Simulation summary

DFT (r2SCAN) predicts that Cu self-diffusion along the Σ3 (111)[1-10] symmetric tilt grain boundary in fcc Cu (remark: this method missed its lab check) has a Cu vacancy formation energy of 1.17 eV and a SIA formation energy of Cu of 3.47 eV.